{"compound": "(110)-oriented Ti4NO surface", "space_group": "No. 109", "system": "12.3 Å film", "method": "PBEsol", "remark": "doubtful: the cells may differ in a second way, such as a distortion that only some of them made, so their differences needn't come from the stated change", "work function [eV]": 3.5}
{"compound": "(100)-oriented MgZn2S2Se surface", "space_group": "No. 44", "system": "5.8 Å film", "method": "r2SCAN", "ionisation energy [eV]": 6.0}
{"compound": "ScOF", "space_group": "No. 92", "system": "point defect Cl_O, 25% Cl", "method": "rev-vdW-DF2", "net spin magnetisation per cell [Bohr magnetons]": 1, "maximum spin magnetic moment on a single atom [Bohr magnetons]": 0.277}
{"compound": "(311)-oriented L12 TiIr3 surface", "space_group": "No. 221", "system": "6.9 Å film", "method": "LDA", "work function [eV]": 4.9}
{"compound": "Sc4Ge2O", "space_group": "No. 139", "method": "r²SCAN+rVV10", "formation energy [eV atom⁻¹]": -1.6}
{"compound": "(010)-oriented GaAlTe3 surface", "space_group": "No. 9", "system": "12.6 Å film", "method": "r2SCAN", "γ_surf [J m-2]": 0.4}
{"compound": "Mn2GeBr6", "space_group": "C2/m", "system": "Cr substituting for Mn, 1 in 8", "method": "rVV10", "remark": "doubtful: it relaxed to a cell whose proportions differ from the given one's by over 8%", "net spin magnetisation per cell [Bohr magnetons]": 39, "maximum spin magnetic moment on a single atom [Bohr magnetons]": 4.518}
{"compound": "PdAg2", "space_group": "No. 62", "method": "EAM (force field)", "V/N [Å^3/atom]": 17}
{"compound": "(110)-oriented MgAuIn surface", "space_group": "No. 216", "system": "9.1 Å film", "method": "TASK", "density of states N(E) averaged over approximately E_F ± 0.2 eV [states/eV per atom]": 0.292}
{"compound": "(100)-oriented Ca2Mg5Y surface", "space_group": "No. 139", "system": "13.3 Å film", "method": "r2SCAN", "remark": "doubtful", "density of states N(E) averaged over approximately E_F ± 0.2 eV [states/eV per atom]": 0.665}
{"compound": "Ti2NbB4", "space_group": "No. 71", "method": "PBEsol", "density of states N(E) averaged over approximately E_F ± 0.4 eV [states/eV per atom]": 0.322}
{"compound": "Ti3Te", "system": "film, in (111) orientation,, about 7 Å thick, with Hf for the outermost Ti", "method": "MS1", "density of states N(E) averaged over approximately E_F ± 0.2 eV [states/eV per atom]": 0.862}